{"compound": "pyrite-type NiS2", "space_group": "Pa-3", "method": "r²SCAN+rVV10", "mass per unit volume [g/cm³]": 4.49, "cohesive energy of the solid [eV/atom]": 4.15, "lab value": "density 4.45 g/cm³ (vaesite, calculated from X-ray cell)"}
{"compound": "Mn2V5Zn3", "space_group": "P4/mmm", "system": "no spin", "method": "r2SCAN", "mass per unit volume [g/cm³]": 7.27, "cohesive energy of the solid [eV/atom]": 3.49, "N(EF) [per eV per atom]": 0.59}